A hydroxyl's H at interstitial H (charge +1) in a-InGaZnO4 (low density, 5.24 g/cc) was studied in HSE06 on r2SCAN geometries (remark: such values missed their lab check, which had only other elements; a learned potential made the glass; some sites aren't minima in HSE06; some sites include a lasting rearrangement of the glass), where its size of the quadrupole coupling C_Q of ²H (mean over the 5 sites where its O is bonded to 1 In and 1 Ga) equals 0.276 MHz and its size of the quadrupole coupling C_Q of ²H (mean over the 3 sites where its O is bonded to 3 Zn) equals 0.271 MHz.